Computed values

r2SCAN+rVV10 gives triclinic AsIn2Se6V (P1) a density of 5.05 g/cm³, an energy above competing phases of 44 meV/atom, a cohesive energy of 3.53 eV/atom and a states at Fermi level of 0.12 per eV per atom.